Simulation summary

[DD-PBE0 on HSE06 geometries] monoclinic HfO2 (space group P21/c), interstitial W, charge -1, spin 1/2, about C1 symmetry, nucleus: O with 4 Hf at 2.15 to 2.26 Å, 3.03 Å from the atom with the most spin: ¹⁷O isotropic hyperfine coupling constant = -43.3 MHz, electron–nuclear dipolar coupling constant T for ¹⁷O (A∥ = A_iso + 2T) = -6.67 MHz, oxygen-17 quadrupole coupling constant (QCC) = -0.62 MHz, atomic spin population (Voronoi partitioning) = 0.070 electrons
[r2SCAN on HSE06 geometries] low quartz (SiO₂), Se dopant on an O site (Se_{O}), charge +1, spin 1/2, about C1 symmetry, nucleus: O with 2 Si at 1.59 to 1.64 Å, 3.0 Å from the atom with the most spin (remark: in a test radical the isotropic part was over 25% off the all-electron value): ¹⁷O isotropic hyperfine coupling constant = -2.55 MHz, electron–nuclear dipolar coupling constant T for ¹⁷O (A∥ = A_iso + 2T) = -4.60 MHz
[r2SCAN on HSE06 geometries] α-Al₂O₃ (space group R3̄c, rhombohedral), Zr dopant on an Al site (Zr_{Al}), charge -1, spin 1, about C3 symmetry, nucleus: O with 4 Al at 1.84 to 2.00 Å, 3.2 Å from the atom with the most spin, mean of 3 alike (remark: in a test radical the isotropic part was over 25% off the all-electron value): ¹⁷O isotropic hyperfine coupling constant = -6.89 MHz, electron–nuclear dipolar coupling constant T for ¹⁷O (A∥ = A_iso + 2T) = -0.85 MHz